formula & case & theory & remark & ΔE$_{seg}$ for the preferred segregation site, vs an interstitial site in bulk TiSi$_2$ (<0 = bound) [eV] \\
\hline
H on an interstitial site at the (131) twin boundary in C54-structured TiSi$_2$ & Γ = 1/0.73 atoms/nm², orthorhombic axes labelled so that a < b < c & RPBE & not checked against measurements & -0.27 \\
interstitial N at the coincidence interface of C54 TiSi2(001) with bcc Ta(110) & interfacial solute concentration 1 atom per 1.18 nm², surface meshes matched 6:15, azimuthal rotation 10.7°, epitaxial strains in Ta of 1.6% and 0.2%, Miller indices for a < b < c & RPBE & not checked against measurements; an idealized interface, with no sites tried inside the Ta & -3.10 \\
interstitial B at the coincidence interface of C54 TiSi2(001) with Ta-terminated WC-type TaN(0001) & one solute per 1.38 nm² of interface, 7:19 surface-cell match, rotation angle 4.2°, TaN under -1.2% and -1.8% in-plane strain, a shortest, c longest & RPBE & not checked against measurements; an idealized interface, with no sites tried inside the TaN & -1.06 \\
interstitial C at the metastable form of the coincidence interface of C54 TiSi2(001) with N-terminated wurtzite AlN(000-1) & one solute per 0.79 nm² of interface, 4:9 surface-cell match, rotation angle 0.1°, AlN under 2.5% and 1.9% in-plane strain, a shortest, c longest & GGA-PBEsol & not checked against measurements; an idealized interface, with no sites tried inside the AlN; the clean interface may be only metastable & -1.94 \\